ZrTiO4 in I-4m2, 1 + 1 superlattice
functional: rigid-ion Morse (force field)
volume: 12.9 Å³/atom

YBiIn2O6 in P-6m2, 2 + 2 superlattice
functional: GW (G₀W₀@PBEsol)
computed band gap: 2.00 eV

FeRh₃ in #194
functional: LDA (VWN)
magnetic moment: 0.75 μB/atom

SrNiPtGe in P2/m, 1 + 1 superlattice
functional: HSE06 hybrid DFT
computed band gap: 0.00 eV

Al₂CoFeIr₂Mn₂ in #115
functional: HISS
computed band gap: 0.00 eV

Ir₂LuTi₂ in #139
functional: r2SCAN meta-GGA
volume: 18.8 Å³/atom

Ba₂BrClH₂O₂ in #156, superlattice with 2/2 periodicity
functional: r2SCAN meta-GGA
volume: 22.8 Å³/atom

Bi₂ClISe₂ in #156, superlattice with 1/1 periodicity
functional: rev-vdW-DF2
volume: 32.2 Å³/atom

Cu₂NbNi₂Ti in #164
functional: r2SCAN meta-GGA
formation energy: -0.12 eV/atom

Fe3Pd2Pt2Ni in I4mm, 1 + 1 superlattice
functional: EAM (force field)
shear modulus (Hill average): 55.23 GPa
Young's modulus (Hill average): 150.6 GPa
highest zone-centre vibration of the computed cell: 243.9 cm⁻¹
Poisson's ratio (Hill average): 0.364
longitudinal speed of sound in a polycrystal: 4.412 km/s
transverse speed of sound in a polycrystal: 2.042 km/s

NaCuClI in P3m1
functional: r2SCAN+D4
remark: doubtful
hole mass (harmonic mean over directions): 0.765 m_e

B₂TiV in #38, superlattice with 1/1 periodicity
functional: r2SCAN meta-GGA
density: 5.123 g/cm³
mean distance to the nearest neighbour: 2.041 Å
lattice constant a: 3.001 Å
lattice constant b: 3.137 Å
lattice constant c: 8.294 Å
mean distance from V to its 7 nearest neighbours: 2.305 Å

Ba₂CaMgPb₂ in #26, superlattice with 1/1 periodicity
functional: PBEsol+D3
remark: doubtful: it includes the strain energy of another functional's geometry
formation energy: -0.64 eV/atom

BaCo₂Fe₂P₄Sr in #21, superlattice with 1/1 periodicity
functional: HSE06 hybrid DFT
computed band gap: 0.00 eV

HHoO in #216
functional: DFT (PBEsol)
volume: 11.8 Å³/atom

CdMnSe₂ in #187, superlattice with 2/2 periodicity
functional: PBEsol+DMFT
remark: not the ground state
largest lasting moment of a d shell in the paramagnet: 4.752 μB
largest instantaneous moment of a d shell: 4.778 μB